{"compound": "ZrO₂ in the antipolar Pbca phase with Si substituting on 3.12% of cation sites and uncompensated V_O on 3.12% of O sites", "system": "relaxed lattice parameters and positions (zero stress), one Zr₃₁SiO₆₂ SQS, no configurational averaging", "method": "DFT-LDA", "remark": "not checked against measurements", "shortest lattice parameter of the pseudocubic cell [Å]": 4.971, "middle pseudocubic lattice parameter [Å]": 5.038, "length of the longest pseudocubic cell edge [Å]": 5.209}
{"compound": "monoclinic P21/c ZrO₂ with 6.25% cation-site Pb doping and 3.12% of O sites vacant for charge compensation", "system": "relaxed lattice parameters and positions (zero stress), one Zr₃₀Pb₂O₆₂ SQS, no configurational averaging", "method": "r2SCAN meta-GGA", "remark": "not checked against measurements", "shortest lattice parameter of the pseudocubic cell [Å]": 5.158, "middle pseudocubic lattice parameter [Å]": 5.222, "length of the longest pseudocubic cell edge [Å]": 5.363}